Computed values

Compound & Space group & Theory & Result & experimental value \\
\hline
wurtzite ZnO & - & WC & orientationally averaged effective hole mass (harmonic average) 0.406 m_e & hole mass = 0.59 m_e (wurtzite, single value) \\
rock-salt PbTe & Fm-3m & PBE & computed Eg 0.7 eV & band gap = 0.29 eV (cubic, 300 K) \\